Calculated properties

When a Mo vacancy near the interface of a-SiO2 on single-layer MoS2 (3.1 Å into monolayer MoS2 from interface 1, site bonded to 6 S) is calculated with r²SCAN+rVV10 (remark: one site in one model; shallow levels aren't counted; includes a wider rearrangement of the stack; the carrier is trapped on other atoms nearby; a broken-symmetry spin state), the stable charge with the Fermi level at the VBM of monolayer MoS2 is 0.00 e and the stable charge with the Fermi level at the CBM of monolayer MoS2 is -2 e.
We ran G0W0@ωB97X-D3(BJ)//ωB97X-D3(BJ) on gaseous ZrCpF2 (name: (cyclopentadienyl)difluorozirconium) (remark: not checked against measurements) and found that its binding energy of occupied level 13 (counted from the highest, with levels of like energy grouped) is 14.7 eV, its binding energy of occupied level 14 (counted from the highest, with levels of like energy grouped) is 18.1 eV, its binding energy of occupied level 15 (counted from the highest, with levels of like energy grouped) is 18.6 eV, its binding energy of occupied level 16 (counted from the highest, with levels of like energy grouped) is 23.1 eV, its binding energy of occupied level 17 (counted from the highest, with levels of like energy grouped) is 27.5 eV and its binding energy of occupied level 18 (counted from the highest, with levels of like energy grouped) is 33.5 eV.
When an N atom (bonded to 2 C and Ti, and to Ga of the surface; one of 2 alike) of intact adsorbed Ti(NMe2)4 on bare GaAs(110) (coverage 0.74 per nm²) is calculated with PBEsol ΔSCF on r²SCAN+rVV10 geometries (remark: its lab check passed, but had no case like this), the core-level N 1s binding energy (from the vacuum level of the adsorbate-free surface, calibrated to one measured line) is 403.74 eV.
We ran a mean-field microkinetic model on optB88-vdW//rev-vdW-DF2 (worse than guessing on published processes) on deposition of iridium on Ir(211) by thermal ALD cycles of Ir(CF3COCHCOCF3)(CO)2/O3 (doses: 10 Pa for 2 s then 100 Pa for 10 s, with 5 s purges, hfac: hexafluoroacetylacetonate) (remark: this model missed its lab check; every site acts as a step edge in the model; the precursor already loosens a ligand as it lands; the model has no sink for the precursor's carbon, so any that stays limits growth; crowding rests on a rough rule; saturation is unsure, as dense layers rebuild the surface; near this end, the outcome rests on a by-product's vapour pressure, which is very unsure) and found that its lowest temperature of the ALD window (scanned from 50 to 400 °C) is 325 °C.
When interstitial H near the orthorhombic HfO2(100)/amorphous SiO2 interface (d = 2.8 Å from interface 2 into a-SiO2, bonding: 1 O (q = +1), 1 Hf + 1 Si (q = -1)) is calculated with TASK (remark: one site in one model; a metastable level in HSE06; its depth differs with its charge; the same calculation in HSE06 missed its lab check), the transition level above valence band of orthorhombic HfO2 (+1/0) is 5.44 eV and the transition level above valence band of orthorhombic HfO2 (0/-1) is 2.08 eV.
When the Bi_Se defect in cristobalite-like GeSe2 (I-42d, tetragonal) is calculated with DD-RSH-CAM (remark: this method missed its lab check), the lowest stable charge is -1 e.
When the N_O defect in bixbyite In2O3 (spin magnetic moments of 0 and 1 μB in charge states +5 and +4, respectively) is calculated with HISS (remark: it has rearranged away from the named sites; an unsure charge correction; the same atoms are lower as another defect; such values missed their lab check), the relaxation energy (charge +5, from the geometry of charge +4) is 1.52 eV, the Huang Rhys factor (charge +5, from the geometry of charge +4) is 46, the effective phonon energy (charge +5, along the +5/+4 configuration coordinate) is 30 meV, the relaxation energy (charge +4, from the geometry of charge +5) is 1.59 eV, the Huang Rhys factor (charge +4, from the geometry of charge +5) is 48 and the effective phonon energy (charge +4, along the +5/+4 configuration coordinate) is 30 meV.
When the ligand exchange [Ti(C2O4)2(OH)2]²⁻ + C2H2O4 → [Ti(C2O4)3]²⁻ + 2 H2O in water (ligand, in any protonation state: oxalate) is calculated with PBE0-D3(BJ)/SMD//B3LYP-D4 with no outer waters (remark: not checked against measurements, and ωB97M-V/SMD's mean absolute error on binding constants is 9.3 log units), the log10 of the equilibrium constant at 25 °C is 7.8.
When an Ga3≡N• dangling bond near the Al2SiO5/GaN(0001) interface (1.1 Å into the GaN from interface 2, the N face, (000-1), of GaN against Al2SiO5, total charge +1, reaction: among the atoms of N-H + H on an anion, a step that breaks N-H and O-H and forms N-H and O-H) is calculated with HSE06 hybrid DFT (remark: one path at one site in one model; not checked against measurements), the energy of the final state relative to the neutral dangling bond alone, H2 in the gas and a hole at the valence edge of GaN is -4.35 eV.
We ran ωB97X-D3(BJ) on the oxidative addition (OA) saddle point of the gas-phase reaction RhCl3 + Cl2 → RhCl5 (singlet-state reaction) (remark: spin-contaminated) and found that its magnitude of the imaginary frequency is 24 cm-1, its total Hirshfeld charge on the first reactant's atoms is 0.22 e and its magnitude of the net spin population on the first reactant's atoms is 0.83.
We ran r²SCAN molecular dynamics on the recoil ejection of F from the surface of H-capped Si0.5Ge0.5(100)-(2×1) surface (one H per dimer atom) in which 6.5 H per nm² have been exchanged for F (T = 0 K, cell area A = 1.22 nm², E_recoil = 4.745 eV, outward and ⊥ surface, outermost F bound to 1 surface Si, single trajectory) (remark: may be off, as the trajectory didn't conserve energy well) and found that its gain in potential energy (at 8.13 fs) is 1.16 eV, its gain in potential energy (at 18.5 fs) is 2.27 eV, its gain in potential energy (at 51.68 fs) is 2.51 eV and its gain in potential energy (at 102.69 fs) is 3.90 eV.
When N substituting for O, with H added, near the a-SiO2/a-InGaZnO4 interface (distance from interface 1 into the amorphous InGaZnO4: 6.5 Å) is calculated with TASK (remark: one site in one model; the passivant doesn't stay bonded at the defect; includes a wider rearrangement of the stack; an unsure charge correction; the same calculation in HSE06 missed its lab check), the transition level above valence band of amorphous InGaZnO4 (+6/+5) is 1.25 eV and the transition level above valence band of amorphous InGaZnO4 (+5/0) is 1.17 eV.
We ran transition-state theory with Eckart tunneling on ωB97M-V//ωB97X-D3(BJ) on the metathesis reaction SiHCl3 + BBr3 → SiHBrCl2 + BBr2Cl in the gas phase (remark: not checked against measurements) and found that its log10 of the rate constant in cm³ molecule⁻¹ s⁻¹ (100 °C, high-pressure limit) is -32.0, its log10 of the rate constant in cm³ molecule⁻¹ s⁻¹ (200 °C, high-pressure limit) is -28.4, its log10 of the rate constant in cm³ molecule⁻¹ s⁻¹ (300 °C, high-pressure limit) is -26.0 and its log10 of the rate constant in cm³ molecule⁻¹ s⁻¹ (400 °C, high-pressure limit) is -24.4.
When a free-standing 0.99 nm diameter [100] nanowire of TaN (Fm-3m) (32 atoms per repeat, as Ta16N16) is calculated with r2SCAN meta-GGA (remark: this method missed its lab check on elements' work functions; magnetic here, unlike the bulk, perhaps spuriously), the work function is 3.23 eV.
When a silicon vacancy close to the Si(001)/HfO2 interface (3.0 Å into the Si from interface 2, the lower (001) face of Si against HfO2, at a site bonded to 4 Si) is calculated with r2SCAN meta-GGA (remark: one site in one model; a broken-symmetry spin state; the same calculation in HSE06 missed its lab check), the transition level above valence band of Si (0/-1) is 0.54 eV.
We ran DD-PBE0 on HSE06 geometries on F_O-Va_O in ferroelectric orthorhombic HfO2 (charge 0, spin 1/2, on the O site with 3 Hf at a mean 2.10 Å and the O site with 4 Hf at a mean 2.18 Å, about C1 symmetry, nucleus: Hf with 7 O at 2.04 to 2.27 Å, 3.49 Å from the atom with the most spin) (remark: the electron may be partly the host's own) and found that its net spin on the atom (in its Voronoi cell) is 0.007 electrons.
When the band of the O-H stretch of weakly hydrogen-bonded OH bonded to Si (the lower in wavenumber of 2 such; one mode per cell) at the reacting site before the step O-H* + BCl3 → O-BCl2* + HCl on OH-terminated α-cristobalite SiO2(101) with 4.9 single Si-OH groups per nm² (A_cell = 1.6 nm²) is calculated with r²SCAN+rVV10 (remark: not checked against measurements), the infrared intensity (per cell, field normal to the surface) is 18 km/mol.
When an N atom (bonded to 3 Si at 1.71 to 1.89 Å; 2.4 Å from the defect's centre; 1.1 Å into the amorphous SiO2 from the interface at the Si face (0001) of 4H-SiC) at interstitial H (charge -1; 2.1 Å into the amorphous SiO2 from the interface at the Si face (0001) of 4H-SiC) in a stack of nitrided SiO2 on the polar faces of 4H-SiC is calculated with PBEsol ΔSCF on HSE06 geometries (remark: atoms' shifts narrowly missed their lab check; one small model of the interface), the core-level N 1s binding-energy shift (relative to the same atom without the defect) is -1.70 eV, the initial-state part of the N 1s shift (relative to the same atom without the defect) is -1.64 eV and the final-state (screening) part of the N 1s shift (relative to the same atom without the defect) is -0.06 eV.
We ran ωB97M-V//ωB97X-D3(BJ) on the gas-phase dissociation Zr(SiMe3)(OMe)3⁻ → Zr(OMe)3 + SiMe3⁻ (remark: not checked against measurements; the ion is at best metastable; a dipole-bound anion wouldn't show in this basis) and found that its dissociation energy at 0 K is 1.61 eV.
When the aqueous cleavage of the Si-O bond of Si(OH)3-OSi(OSiH3)3 (a cluster model of SiO2) by HF2⁻ (3 further explicit waters, etchant at 1 mol/L, associative path) is calculated with ωB97M-V/SMD//B3LYP-D4 (remark: this method missed its lab check), the electronic energy of the product complex relative to the separated reactants is -68.2 kJ/mol.
We ran r²SCAN molecular dynamics on the recoil ejection of N from the surface of clean Cu(111) surface after addition of 4.6 N/nm² (5.551 eV primary knock-on atom N, 0.03 Å deeper than the outermost atom, 4 N–Cu bonds to the slab, directed along the normal toward vacuum, 0.66 nm² cell, 0 K, one simulation) and found that its rise of the N (at 6.31 fs) is 0.54 Å, its rise of the N (at 13.8 fs) is 1.06 Å, its rise of the N (at 24.16 fs) is 1.59 Å, its rise of the N (at 35.41 fs) is 2.02 Å, its rise of the N (at 51.41 fs) is 2.52 Å and its rise of the N (at 71.06 fs) is 3.06 Å.
When an O vacancy with added 2 H near the interface of amorphous Al2O3 on β-Ga2O3(-201) (0.7 Å into the amorphous Al2O3 from interface 2) is calculated with r2SCAN meta-GGA (remark: one site in one model; the passivant doesn't stay bonded at the defect; its depth differs with its charge; the same calculation in HSE06 missed its lab check), the transition level above valence band of β-Ga2O3 (+4/+2) is 2.07 eV.
We ran r²SCAN-D4//ωB97X-D3(BJ) on the gas-phase reaction HfCpCl3 + cyclo[OSiH2OSiH2OSiH2] → Hf(OSiH2OSiH2OSiH2(cyclo[CHCHCHCHCH]))Cl3 (second reactant: a molecular model of a siloxane ring of three Si; surface modeled: silica) (remark: not checked against measurements; another of the model's groups binds in the highest saddle, which may lie too low) and found that its activation enthalpy at 298 K (from separated reactants, singlet path) is 136.9 kJ/mol.
When the reaction [GaBr(H2O)5]²⁺(aq) + Br⁻(aq) ⇌ [GaBr2(H2O)4]⁺(aq) + H2O is calculated with r²SCAN-D4/SMD//B3LYP-D4 with 12 explicit outer waters (remark: the same calculation in ωB97M-V/SMD missed its lab check; the method's mean absolute error on like measurements is 2.9 log units), the log10 of the binding constant at 25 °C is -5.1.